Simulation summary

Sc₃Sn (Pm3̄m), at the lattice parameters of Ti₃Sn by PBEsol → mean density of states in a window of roughly ±0.2 eV centred on EF 1.396 states/eV per atom, average vF 2.238 10⁵ m/s, G_VRH 60.73 GPa, polycrystalline Young's modulus (Hill) 161.0 GPa, elastic constant C11 198.2 GPa, elastic constant C12 131.8 GPa
CrNb₄ (I4/m) by LDA → mean density of states in a window of roughly ±0.2 eV centred on EF 1.259 states/eV per atom